When CaMgMo2O8 (P422) is calculated with HSE03 (remark: doubtful: it includes the strain energy of another functional's geometry), the energy of mixing from CaMoO4 and MgMoO4 in the P4/nbm structure is 22.47 meV/atom.

We ran LDA on the (100) face of monoclinic ordered Zr0.5Ti0.5Sb (P21, No. 4) (film 11.0 angstroms in thickness) and found that its density of states within about 0.2 eV of the Fermi level is 0.681 states/eV per atom.

We ran BEEF-vdW on rhombohedral LuCuO3 (R-3c, No. 167) and found that its volume is 11.0 Å³ per atom.

When neutral V_Sc (site 4 of 4) in trigonal ordered Sc0.5In0.125Ga0.375N (P3m1, No. 156) (48-atom supercell, elemental reference states) is calculated with PBEsol, the defect formation energy is 9.91 eV.

We ran HSE03 on the (101) face of tetragonal MgZr2As2 (P4/mbm, No. 127) (film 12.8 angstroms in thickness) and found that its density of states within about 0.2 eV of the Fermi level is 0.379 states/eV per atom.

We ran PET-MAD-S 1.6 (machine-learned potential) on monoclinic ordered ScTe0.125Se0.875 (C2/m, No. 12) and found that its transverse speed of sound in a polycrystal is 3.058 km/s and its elastic Debye temperature is 366.9 K.

When rhombohedral perovskite BiAlO3 is calculated with HSEsol, the computed widest gap near the Fermi level is 4.049 eV and the computed gap between filled and empty levels is 4.049 eV.

When monoclinic ordered Mg0.25Cd0.5Zn0.25Te (Cm, No. 8) is calculated with PBEsol, the volume is 32.4 Å³ per atom.